Compound  Symmetry  System  Theory  Remark  Surface energy [J/m2]
CsHoTe2(0001) surface  R-3m, rhombohedral  -  r2SCAN+rVV10  may be polar  0.96
DyRhO3  Pnma  (110) surface  r2SCAN  -  2.07
Fe4AlSi3  R3  (01-12) surface  r2SCAN  -  2.10
MoSiB(1 5 0) surface  Cmcm, orthorhombic  -  r2SCAN  -  1.11